DFT results

1. HfN (Fm-3m), brittle cleavage parallel to the (110) crystallographic plane, cut between atomic planes 1.60 Å apart, with Hf and N outermost on both sides: r²SCAN (remark: r2SCAN probably overstates the clean faces' magnetism) rigid separation energy (at a rigid opening of 0.15 Å) 0.195 J/m², rigid separation energy (at a rigid opening of 0.3 Å) 0.665 J/m², rigid separation energy (at a rigid opening of 0.45 Å) 1.274 J/m², rigid separation energy (at a rigid opening of 0.55 Å) 1.710 J/m², rigid separation energy (at a rigid opening of 0.6 Å) 1.928 J/m², rigid separation energy (at a rigid opening of 0.8 Å) 2.772 J/m²
2. Be2Ta3 (P4/mbm): r2SCAN + SOC (remark: not checked against measurements) Fermi surface area summed over both spins 31.6 Å⁻², mean Fermi velocity 4.15 ×10⁵ m/s, density of states at the Fermi level 0.735 states/(eV atom)
3. NH3 adsorbed on Al/Sc-terminated Al3Sc(111): RPBE//rev-vdW-DF2 (remark: the same calculation in rev-vdW-DF2 missed its lab check) adsorption energy (negative if bound) -0.65 eV
4. InSb (F-43m), in tension along [100], other stresses relaxed: r²SCAN volume change (at 30% tensile strain) 11.2 %, volume change (at 32.5% tensile strain) 10.9 %
5. Pd on Pt's site beside a vacancy of Se in free-standing monolayer 1T-PtSe2: HSE06 (remark: the spin is unsure; may be a broken-symmetry spin state; such sites, shapes and spins missed their lab check) net spin moment (charge -2) 0.0 μB
6. NH2 adsorbed on aminated monoclinic HfO2(001), with 3.8 bridging NH2 and 3.8 bridging OH per nm², coverage 0.95 per nm², intact: rev-vdW-DF2//r2SCAN+rVV10 (remark: not checked against measurements; the surface is metastable, as it has a lower form) adsorption energy (negative if bound) -1.14 eV
7. the reaction SiHI2* → SiHI* + I* on Co/Si-terminated CoSi(100): RPBE//rev-vdW-DF2 (remark: not checked against measurements; a bond is so stretched that an adsorbate may be little more than its pieces) reaction energy (each species adsorbed separately) -0.08 eV
8. BF3* dissociation to BF2* + F* at the (0001) surface of ruthenium: RPBE//rev-vdW-DF2 (remark: not checked against measurements) reaction energy (each species adsorbed separately) 0.88 eV